Computed values

At the r2SCAN meta-GGA level, orthorhombic Mn5Al (space group Cmmm) shows an average volume per atom of 14.7 Å^3/atom.
According to r2SCAN meta-GGA, tetragonal TaMn5Al4 (space group P4/mmm) has an average volume per atom of 14.4 Å^3/atom.
According to r2SCAN meta-GGA, tetragonal WNi9Sb2 (space group P4/mmm) has an average volume per atom of 12.3 Å^3/atom.
At the r2SCAN meta-GGA level, Y3Pt2ZnIn3 (space group P-62m) shows an average volume per atom of 21.7 Å^3/atom.